First-principles data

Formula  Space group  expt.  Functional  Gap slope with pressure [meV/GPa]  Calculated gap slope with log volume [eV]  Calculated least direct gap slope with log volume [eV]  Hydrostatic bulk modulus [GPa]
AgF  P6<sub>3</sub>/mmc  AgF (6-coordinated, Fm-3m): bulk modulus 61 GPa  r²SCAN  1.1  -0.06  -1.29  61.1